Computed values

Task: estimate the GFN1-xTB (tight binding) result for Br substituting for Se (next to 2 Ti and 1 Zr) in a sheet of HfZrTi2Se8 (1 in 32).
Answer: calculated gap between filled and empty levels 0.000 eV

Q: What does HSE06 give for a neutral Te interstitial in WMo₂VTe₈ [P3m1] (periodic cell with 36 atoms) (remark: doubtful: the cells may differ in a second way, such as a distortion that only some of them made, so their differences needn't come from the stated change)?
A: The calculated gap between filled and empty levels is 0.199 eV.